{"compound": "orthorhombic Pmc2₁ MgZnO2 with Nb at 2.6×10²¹ cm⁻³ on 12.5% of Mg sites", "system": "neutral dopants arranged periodically in an ordered alloy, fixed undoped r2SCAN cell, without spin-orbit interaction", "method": "TASK on r2SCAN geometries", "remark": "not checked against measurements", "magnetic moment per dopant [μB]": 2.12, "magnetic moment on Nb [μB]": 1.58, "magnetic moment on Nb's neighbors [μB]": 0.01}
{"compound": "hexagonal 2H-MoSe2 (P63/mmc) with Mo sites 4.17% occupied by Mn (6.7×10²⁰ dopants/cm³)", "system": "bulk layered crystal, periodic neutral dopants, undoped r2SCAN+rVV10 lattice, site symmetry mm2, no SOC", "method": "TASK on r2SCAN+rVV10 geometries", "remark": "not checked against measurements; another form is close in energy, and other methods may prefer it", "magnetic moment per dopant [μB]": 1, "magnetic moment on Mn [μB]": 3.06, "magnetic moment on Mn's neighbors [μB]": -0.66}
{"compound": "C_B-doped cubic BN (F-43m) at 3.12% B-site occupancy (2.7×10^21 cm^-3)", "system": "neutral dopants in a periodic supercell, lattice constants fixed at the undoped r2SCAN values, 3m site symmetry, without SOC", "method": "TASK on r2SCAN geometries", "remark": "not checked against measurements", "magnetic moment per dopant [μB]": 1, "magnetic moment on C [μB]": 0.48, "magnetic moment on C's neighbors [μB]": 0.09}
{"compound": "hexagonal 2H-MoS2 (P63/mmc) with S sites 2.08% occupied by Br (7.7×10²⁰ dopants/cm³)", "system": "bulk van der Waals crystal, ordered neutral dopants, lattice fixed at undoped-host r2SCAN+rVV10 values, 3m site, without spin-orbit coupling", "method": "HSE06 on r2SCAN+rVV10 geometries", "remark": "not checked against measurements; another form is close in energy, and other methods may prefer it; unreliable, as the coarse k-mesh may polarize the carriers falsely; its carriers are neither clearly free nor bound", "magnetic moment per dopant [μB]": 1, "magnetic moment on Br [μB]": 0.04, "magnetic moment on Br's neighbors [μB]": 0.92}
{"compound": "3C-SiC (F-43m) with Cd on 6.25% of the Si sites (3.0×10²¹ cm⁻³)", "system": "periodic array of neutral dopants, at the undoped r2SCAN lattice, no spin-orbit coupling", "method": "HSE06 on r2SCAN geometries", "remark": "not checked against measurements; unreliable, as the coarse k-mesh may polarize the carriers falsely; its carriers are neither clearly free nor bound", "magnetic moment per dopant [μB]": 2, "magnetic moment on Cd [μB]": 0.20, "magnetic moment on Cd's neighbors [μB]": 0.72}
{"compound": "W-doped InGaZnO4 (R3m, 4% of In sites, 4.9×10²⁰ cm⁻³)", "system": "separate Ga and Zn layers, neutral dopants (periodic supercell), pristine r2SCAN lattice, site symmetry 3m, spin-orbit coupling excluded", "method": "LAK on r2SCAN geometries", "remark": "not checked against measurements; dopant states pin the Fermi level, so the carrier count is an estimate", "magnetic moment per dopant [μB]": 2.38, "magnetic moment on W [μB]": 1.85, "magnetic moment on W's neighbors [μB]": 0.01}